{"compound": "rhombohedral BaTiO3", "space_group": "R3m", "system": "Fe on Ba's site", "method": "HSE06 hybrid DFT", "no-phonon line energy for electron trapping by the defect in charge state +1 [eV]": 2.20, "relaxation energy for electron capture in charge state +1 [eV]": 1.67, "⟨ħω⟩ (e⁻ capture, initial q = +1) [meV]": 69, "lower limit of the Huang-Rhys parameter for electron capture at q = +1": 24.2, "classical activation energy for non-radiative electron capture by a centre of charge +1 [eV]": 0.04}
{"compound": "ordered Mg0.5Hg0.25Cd0.25S", "space_group": "No. 121", "system": "V_Hg", "method": "r2SCAN with HSE06 band edges", "remark": "further charges may be stable", "no-phonon line energy for electron trapping by the defect in charge state -1 [eV]": 1.05, "relaxation energy for electron capture in charge state -1 [eV]": 0.60, "⟨ħω⟩ (e⁻ capture, initial q = -1) [meV]": 29, "lower limit of the Huang-Rhys parameter for electron capture at q = -1": 20.6, "classical activation energy for non-radiative electron capture by a centre of charge -1 [eV]": 0.09, "peak emission energy E_em for electron capture at charge -1 (if radiative) [eV]": 0.45}